TM run on MoPd₄ (I4/m, No. 87), Mo_Pd×, 30-atom cell finished: density of states within about 0.4 eV of the Fermi level = 0.825 states/eV per atom
DFT-r2SCAN run on Ta₅Mo₂(100) (I4/mmm, No. 139), 6.4 Å film finished: surface energy = 3.22 J/m²
DFT-HSE06 run on HfMo₂ (Fd-3m, No. 227), V_Mo×, 24-atom cell finished: density of states within about 0.4 eV of the Fermi level = 0.599 states/eV per atom
vdW-DF-cx run on SrTaIr (P4/nmm) finished: density of states within about 0.4 eV of the Fermi level = 0.752 states/eV per atom